PBEsol+D3(BJ) run on CBrN [P4/nmm] finished: volume per atom = 21.2 A^3/atom